Compound & Space group & experiment & Theory & Enthalpy of formation [eV atom⁻¹] \\
\hline
normal spinel TiMg2O4 & - & formation enthalpy -2164 kJ/mol (298 K) & r2SCAN+U & -3.19 \\
trigonal SrAs2O6 & P-31m & - & DFT (r2SCAN) & -1.93 \\